Simulation summary

the product complex of the gas-phase protolysis Ir(hfac)(CO)2 + CH3OH → Ir(CH3O)(CO)2 + Hhfac, singlet; Hhfac: hexafluoroacetylacetone (enol), hfac: hexafluoroacetylacetonate / ωB97X-D3(BJ) / Ir–O distance (bond broken in the reaction): 2.93 Å / Ir–O Mayer BO (bond cleaved in the reaction): 0.09 / H–O distance (bond broken in the reaction): 2.60 Å / H–O Mayer BO (bond cleaved in the reaction): 0.00 / iridium–oxygen distance for the bond that the reaction forms: 1.95 Å / Ir-O Mayer bond order (bond formed by the reaction): 0.69